DFT results

Within rev-vdW-DF2//r2SCAN+rVV10, the etch step H2O2(g) → H2O (near the surface, with no covalent bond to it) + O (on the site's neighbour Si and the site's own Si), with the surface's Si-Si (the named bond) parted (the first reaction of H2O2 near the Si-Si back bond of (*Si)2(*SiH)Si(OH)) on (100) silicon with a 2×1 dimer reconstruction and every dimer atom singly H-terminated (1.18 nm² cell) (remark: not checked against measurements) is found to have a reactant adsorption energy (negative if bound) of -0.48 eV and a product energy minus the sum of the isolated reactant energies of -5.03 eV.
Within RPBE//r2SCAN+rVV10, the etch step (*N)3Si(OH) + H2O(g) → (*N)2Si(OH)2 + *NH (H2O breaking the Si-N back bond, with a neighbouring group of the surface as the proton's relay) on a-Si3N4 surface at coverages of 4.3 nm⁻² for NH2 and 4.3 nm⁻² for NH (at the Si that starts bonded to O at 1.65, N at 1.73, N at 1.78 and N at 1.79 Å, whose 1.73 Å bond breaks, 1.16 nm² cell) (remark: not checked against measurements; one patch of a glass that a learned potential made; one site of one small amorphous model; the surface is metastable, as it has a lower form) is found to have a reactant adsorption energy (negative if bound) of -0.32 eV and a reaction energy at the most favourable site found (product relative to separated reactants) of -1.13 eV.
Within RPBE//r2SCAN+rVV10, the reaction N2H4(g) → NH2* + NH2* (dissociative adsorption; NH2 goes to the Al atom and NH2 to the N atom) at two top atoms that face each other across a trough (bare Al and bare N) on pristine (10-10) facet of AlN (1.23 nm² cell) (remark: not checked against measurements) is found to have a reactant adsorption energy (negative if bound) of -1.81 eV and an E_rxn of the product vs. separated reactants of -1.43 eV.
The etch step HCl(g) → Cl (on 1 Hf) + H (on 1 O), with the surface's H-O formed, and O-H parted (HCl splitting its H-Cl bond, starting over Hf and O) on hydroxylated monoclinic HfO2(-111), with 2.3 terminal OH and 2.3 bridging OH per nm² (1.31 nm² cell) was studied in ωB97M-V//r2SCAN+rVV10 (remark: not checked against measurements), where its adsorption energy before reaction (negative if bound) equals -0.59 eV and its reaction energy with the separated reactants as the zero of energy equals -1.65 eV.
The etch step (*GeH)(*Si)2Si(OH) + H2O(g) → (*GeH)(*Si)Si(OH)2 + *SiH (H2O breaking the Si-Si back bond) on Si0.5Ge0.5(100)(2×1) with two H per dimer (one on each atom) (at the Si that starts bonded to O at 1.66, Si at 2.35, Si at 2.36 and Ge at 2.47 Å, whose 2.36 Å bond breaks, 1.22 nm² cell) was studied in RPBE//r2SCAN+rVV10 (remark: not checked against measurements; one random arrangement of the alloy), where its reactant adsorption energy (negative if bound) equals -0.14 eV and its product energy minus the sum of the isolated reactant energies equals 0.06 eV.
The etch step (*Ge)GeH2F + HCl(g) → *GeH + GeH2ClF(g) (HCl breaking the last Ge-Ge back bond) on Ge(111), with one H on each top Ge atom (1.25 nm² cell) was studied in RPBE//r2SCAN+rVV10 (remark: not checked against measurements), where its reactant adsorption energy (negative if bound) equals -0.06 eV, its overall reaction energy (isolated reactants to isolated products) equals -0.34 eV, its ΔE_rxn from isolated reactants to adsorbed products (before desorption) equals -0.19 eV and its desorption energy of the gas-phase product equals -0.15 eV.
The ligand transfer F* + SiHCl(CH3)2 → Cl* + SiHF(CH3)2, which hands Cl to a top Sc atom (originally bonded to 5 F) on 5-coordinated surface site of ScF3 (100) (1.62 nm² cell) was studied in r2SCAN+rVV10 (remark: not checked against measurements), where its adsorption energy before reaction (negative if bound) equals -1.03 eV, its overall reaction energy, separated reactants to separated products equals -0.35 eV, its energy of reaction from the isolated reactants to the adsorbed products, without desorption equals -1.09 eV and its E_des of the gaseous product equals 0.74 eV.
The ligand transfer F* + Zn(CH3)2 → CH3* + ZnF(CH3), which hands CH3 to the added Al atom (originally bonded to 5 F) on alpha-AlF3 (01-12) slab with one surplus AlF3 formula unit on the surface (1.92 nm² cell) was studied in RPBE//r2SCAN+rVV10 (remark: not checked against measurements), where its adsorption energy before reaction (negative if bound) equals 0.36 eV, its overall reaction energy, separated reactants to separated products equals 0.58 eV, its energy of reaction from the isolated reactants to the adsorbed products, without desorption equals -0.15 eV and its E_des of the gaseous product equals 0.73 eV.
The reaction O-SiH2(NMe2)* + NH3 → O-SiH2(NH2)* + HNMe2 (co-reactant's ligand exchange; following O-H* + SiH2(NMe2)2 → O-SiH2(NMe2)* + HNMe2; the grafted Si is bonded to one O of the surface) on low-cristobalite SiO2(101) carrying 4.9 single (Q³) SiOH groups per 100 Å² (1.63 nm² cell) was studied in rev-vdW-DF2//r2SCAN+rVV10 (remark: not checked against measurements), where its reactant adsorption energy (negative if bound) equals -0.63 eV, its overall reaction energy ΔE (isolated reactants → isolated products) equals 0.15 eV, its reaction energy ΔE at the best site sampled, with reactants and products at infinite separation equals 0.06 eV, its E(adsorbed products before desorption) − E(separated reactants) equals -0.30 eV and its gaseous product desorption energy equals 0.45 eV.
Within r2SCAN+rVV10, the reaction SiH4(g) → SiH3* + H* (dissociative adsorption) at the two atoms of one dimer (bare Si and bare Si) on 3C-SiC(001)-2×1 with H on all other surface sites (1.52 nm² cell) (remark: not checked against measurements) is found to have an adsorption energy before reaction (negative if bound) of -0.52 eV and a reaction energy with the separated reactants as the zero of energy, to the product of -3.08 eV.
The ligand transfer F* + HI → I* + HF, which hands I to a top Al atom (originally bonded to 2 O and 2 F) on a-Al2O3 surface, F surface density 7.2 nm⁻² (1.11 nm² cell) was studied in r2SCAN+rVV10 (remark: not checked against measurements; one patch of a glass that a learned potential made; the surface is metastable, as it has a lower form), where its adsorption energy before reaction (negative if bound) equals -0.58 eV, its overall reaction energy, separated reactants to separated products equals 0.37 eV, its energy of reaction from the isolated reactants to the adsorbed products, without desorption equals 0.09 eV and its E_des of the gaseous product equals 0.28 eV.
The reaction Ga(C2H5)3(g) → Ga(C2H5)2* + C2H5* (dissociative adsorption) at two atoms of one trimer (bare As and bare As) on bare GaAs(111)B-(2×2) (1.66 nm² cell) was studied in RPBE//r2SCAN+rVV10 (remark: not checked against measurements), where its adsorption energy before reaction (negative if bound) equals 0.37 eV and its reaction energy relative to the separated reactants, product at the best site found equals 0.23 eV.
The reaction O-GaEt2* + H2O → O-GaEt(OH)* + C2H6 (co-reactant's ligand exchange; following O-H* + GaEt3 → O-GaEt2* + C2H6; the grafted Ga is bonded to one O and one OH of the surface) on hydroxylated rutile SnO2(110) with 4.7 on-top OH and 4.7 bridging OH per square nanometre (1.29 nm² cell) was studied in rev-vdW-DF2//r2SCAN+rVV10 (remark: not checked against measurements; sensitive to the slab's thickness), where its adsorption energy before reaction (negative if bound) equals -0.71 eV, its reaction energy ΔE, separated reactants → separated products equals -1.17 eV, its overall reaction energy at the best site found, separated reactants to separated products equals -1.32 eV, its energy of reaction from isolated reactants to adsorbed products, before any product desorbs equals -1.37 eV and its product desorption energy equals 0.19 eV.
The reaction H2O(g) + C2H5* → OH* + C2H6(g) (exchange with a surface group; the molecule's H atom bonds to the surface group's C atom, and the rest of the molecule stays on the surface) at a surface In atom on InN(0001) with H background coverage around the reaction site (H on three top atoms in four, a neighbouring In bears H, 1.30 nm² cell) was studied in r2SCAN+rVV10 (remark: not checked against measurements), where its adsorption energy before reaction (negative if bound) equals -1.16 eV, its reaction energy ΔE, separated reactants → separated products equals -0.91 eV, its energy of reaction from isolated reactants to adsorbed products, before any product desorbs equals -1.23 eV and its product desorption energy equals 0.32 eV.
The etch step PF3(g) → F (on 2 Ga) + PF2 (on 1 Ga and 1 O), with the surface's Ga-O parted (PF3 breaking its P-F bond) on bare β-Ga2O3(010) (1.37 nm² cell) was studied in rev-vdW-DF2//r2SCAN+rVV10 (remark: not checked against measurements; the adsorbed state is a chemically bound adduct; the path starts from an adduct; the surface is metastable, as it has a lower form), where its reactant adsorption energy (negative if bound) equals -0.93 eV.
Within rev-vdW-DF2//r2SCAN+rVV10, the ligand transfer F* + Zn(CH3)2 → CH3* + ZnF(CH3), which hands CH3 to a top Al atom (originally bonded to 4 F and 2 O) on AlOF in amorphous form (1.39 nm² cell) (remark: not checked against measurements; one site of one small amorphous model; the starting site has a lower form) is found to have an adsorption energy before reaction (negative if bound) of -0.40 eV, an overall reaction energy, separated reactants to separated products of 1.16 eV, an energy of reaction from the isolated reactants to the adsorbed products, without desorption of -0.09 eV and an E_des of the gaseous product of 1.25 eV.
The ligand transfer Cl* + BBr3 → Br* + BClBr2, which hands Br to a top Mg atom (originally bonded to 5 Cl) on (10-14)-oriented MgCl2 surface (1.56 nm² cell) was studied in r2SCAN+rVV10 (remark: not checked against measurements), where its adsorption energy before reaction (negative if bound) equals -0.67 eV, its overall reaction energy, separated reactants to separated products equals -0.12 eV, its energy of reaction from the isolated reactants to the adsorbed products, without desorption equals -0.53 eV and its E_des of the gaseous product equals 0.40 eV.
The ligand transfer F* + Htfac → tfac* + HF (tfac = trifluoroacetylacetonate), which hands tfac to a top Zn atom (originally bonded to 4 F and 1 O) on fluorinated wurtzite ZnO(10-10), with 11.9 F per nm² (1.34 nm² cell) was studied in r2SCAN+rVV10 (remark: not checked against measurements; the surface is metastable, as it has a lower form), where its adsorption energy before reaction (negative if bound) equals -1.12 eV, its overall reaction energy, separated reactants to separated products equals -0.40 eV, its energy of reaction from the isolated reactants to the adsorbed products, without desorption equals -0.85 eV, its E_des of the gaseous product equals 0.45 eV and its reaction energy with the surface in its lowest-energy configuration found, separated reactants to separated products equals -0.51 eV.
The ligand transfer Cl* + Sn(acac)2 → acac* + SnCl(acac), which hands acac to a top Cu atom (originally bonded to 4 Cl) on CuCl2(001) (1.67 nm² cell) was studied in HSE06-D3(BJ)//r2SCAN+rVV10 (remark: not checked against measurements; a lower magnetic state may exist; its electronic state is in doubt; the gas is oxidised by the surface as it binds), where its adsorption energy before reaction (negative if bound) equals -1.22 eV.
The etch step (*C)3CH + O(g) → (*C)3C• + OH(g) (O• taking H) on hydrogen-terminated diamond(111), one H atom per top C (0.88 nm² cell) was studied in r2SCAN+rVV10 (remark: not checked against measurements; the gas has taken charge in one state, which semilocal DFT tends to put too low), where its adsorption energy before reaction (negative if bound) equals -0.41 eV.
The reaction N-H* + GaMe3 → N-GaMe2* + CH4 (first ligand exchange) on TiN(111), with a full layer of NH in the places of the next N (0.93 nm² cell) was studied in RPBE//r2SCAN+rVV10 (remark: not checked against measurements), where its adsorption energy before reaction (negative if bound) equals 0.37 eV, its reaction energy ΔE, separated reactants → separated products equals -0.29 eV, its energy of reaction from isolated reactants to adsorbed products, before any product desorbs equals -0.16 eV and its product desorption energy equals -0.13 eV.
The reaction OH* + H2O2 → OOH* + H2O (surface group's replacement) on hydroxylated hexagonal La2O3(0001) surface with 10.0 OH/nm² (1.20 nm² cell) was studied in RPBE//r2SCAN+rVV10 (remark: not checked against measurements), where its adsorption energy before reaction (negative if bound) equals -0.53 eV and its overall reaction energy at the best site found, separated reactants to separated products equals -0.38 eV.
The reaction Ni(CO)4 → Ni(CO)3* + CO* (dissociative adsorption) on bare W(110) (1.13 nm² cell) was studied in r2SCAN+rVV10 (remark: not checked against measurements), where its adsorption energy before reaction (negative if bound) equals -5.21 eV, its reaction energy with the separated reactants as the zero of energy, to the product equals -5.16 eV and its reaction energy relative to the separated reactants, product at the best site found equals -5.39 eV.
The reaction SiMe3(NMe2) → SiMe3* + NMe2* (dissociative adsorption) on Ti(0001) clean surface (1.19 nm² cell) was studied in RPBE//r2SCAN+rVV10 (remark: not checked against measurements; its electronic state is in doubt; may bind too weakly, as it quenches the slab's magnetism in r2SCAN+rVV10; r2SCAN+rVV10's magnetism here may be an artefact), where its adsorption energy before reaction (negative if bound) equals 0.26 eV.